Simulation summary

Formula; Symmetry; Theory; Remark; ω_max(Γ) [cm^-1]
trigonal CuNiCo; P3m1; PET-OMat-S (machine-learned potential); without LO-TO splitting; 267
tetragonal Co4Fe; I4/mmm; PBEsol; without LO-TO splitting; 299